crystal; case; method; remark; mean effective coordination number of Lu; mean bond length of Lu [Å]; mean Bader charge of Lu [e]; shortest distance from Lu to Lu [Å]; shortest distance from Lu to O vacancy [Å]; mean change in the bond vectors far from the dopants [Å]
isolated TiO2(101) slab of 6 cation layers cleaved from bulk anatase (I41/amd); p(2×1), clean surfaces, 2 substitutional Lu at Ti sites with 1 O vacancy per 39 Å² cell, dopants in the surface cation layer; r2SCAN+rVV10; not checked against measurements; 4.65; 2.156; 2.12; 3.66; 0.82; 0.02